DFT results

Within r2SCAN, GaAl$_3$B$_2$P$_6$ (P3m1) (at the lattice parameters of GaAl$_3$B$_2$As$_6$) is found to have a mean distance to the nearest neighbour of 2.249 Å and a mean distance from the P site to its first shell of neighbours of 2.340 Å.
Within PBEsol, MgAlGaSnAs$_4$ (I-4) (under an applied pressure of 1 GPa) is found to have a volume of 24.6 Å³/atom.